DFT results

Q: What does r²SCAN ΔSCF on r²SCAN+rVV10 geometries give for a surface Hf atom (bonded to 7 O, and to F of the adsorbate; 1.5 Å below the adsorbate-free surface's top heavy atom) beside reacted F2 (split into 2 × F (on Hf)) on clean (-111) face of HfO2 in the monoclinic phase (areal coverage of 0.76 per square nanometer) (remark: its lab check passed, but had no case like this; other products may be lower; less sure for a transition metal in a compound)?
A: The core-level Hf 4f7/2 binding-energy shift (relative to the substrate's own line) is -0.36 eV, the initial-state part of the Hf 4f7/2 shift (relative to the substrate's own line) is -0.50 eV and the final-state (screening) part of the Hf 4f7/2 shift (relative to the substrate's own line) is 0.14 eV.